chalcopyrite CuAlS2 (space group I-42d), -1% biaxial strain in the (001) plane
functional: HSE06
electron effective mass: 0.30 electron masses
expt.: unstrained CuAlS2 (I-42d): electron mass = 0.12 m_e (single crystal, exciton reflectivity analysis)

NaRhS$_2$ (space group R3m, #160)
functional: BEEF-vdW
computed band gap: 0.8 eV